DFT results

Formula	Symmetry	System	Theory	Result
ordered Cd₀.₆Zn₀.₄S	-	thin film exposing the (100) face, thickness ≈ 8 Å, indexed as {110} in the underlying cubic cell	PBEsol	electron affinity χ 4.11 eV
hexagonal barium titanate	-	Cr at the Ti position (CrTi) (site 1 of 2), 1 in every 6 substituted	N12-SX	calculated energy separation between the highest filled and lowest empty states 1.978 eV; net magnetic moment of the simulation cell (spin only) 2 μB; largest local magnetic moment (spin contribution) 1.828 μB
rhodium (Rh)	Fm-3m	substitutional Ni impurity (NiRh), 1 in every 27 substituted	r²SCAN+rVV10	DOS within ~0.4 eV of EF 1.378 states/eV per atom
AuPdLa₂Mg₄	Amm2	neutral Mg monovacancy (VMg) (next to 2 Au, 5 La, 4 Mg and 1 Pd), 32-atom simulation cell	HSE06	DOS within ~0.4 eV of EF 0.511 states/eV per atom
Zn₄Pt₅W	P4/mmm	(110)-oriented surface, 7.9 Å thick layer	PBEsol	DOS within ~0.2 eV of EF 0.493 states/eV per atom
AuPt₄	-	thin film exposing the (101) face, thickness ≈ 10 Å, indexed as {531} in the underlying cubic cell	r2SCAN	DOS within ~0.2 eV of EF 1.457 states/eV per atom
Y6TaNbO14	C2/m	neutral O vacancy (site 2 of 5), 44-atom cell, from the pure elements	r2SCAN	defect formation energy 5.83 eV
Ga₅Rh₃	P-1	Ge at the Ga position (GeGa) (site 3 of 5), 1 in every 20 substituted	r²SCAN+SOC	DOS within ~0.4 eV of EF 0.290 states/eV per atom